- AlAu2Ir2Mn (P4mm): r²SCAN magnetic moment per atom 0.00 μ_B/atom
- Sr2MgSe2F2 (I4/mmm): r²SCAN magnetic moment per atom 0.00 μ_B/atom
- Ge7HfSc2Te12 (C2/m): r2SCAN+rVV10 magnetic moment per atom 0.00 μ_B/atom
- Al7GaLa7O24Pb (P1): r2SCANh magnetic moment per atom 0.00 μ_B/atom
- CuNi2Se6 (Pnnm): r²SCAN magnetic moment per atom 0.00 μ_B/atom
- CH3NH3InGe2Cl6 (P1): r2SCAN+rVV10 magnetic moment per atom 0.00 μ_B/atom
- Bi5Hg2In (Cm): r2SCAN+rVV10 magnetic moment per atom 0.00 μ_B/atom
- SiTeO4 (P21/m): r²SCAN magnetic moment per atom 0.00 μ_B/atom